Computed values

Task: estimate the hybrid DFT (HSE06) result for the calcium–hydrogen complex (Ca(Al)–H(i)) in wurtzite aluminum nitride (q = -1, S = 1/2, approximate Cs symmetry) (remark: this charge is never the stable one).
Answer: net spin on all the Al atoms 0.07 electrons, net spin on all the Ca atoms 0.00 electrons, net spin on all the H atoms 0.51 electrons and net spin on all the N atoms 0.43 electrons

Task: estimate the hybrid DFT (HSE06) result for substitutional mercury on the aluminum site (Hg(Al)) in sapphire (alumina) (defect charge +2, electron spin 1/2, point symmetry ~C1).
Answer: net spin on all the Al atoms -0.01 electrons, net spin on all the Hg atoms 0.17 electrons and net spin on all the O atoms 0.84 electrons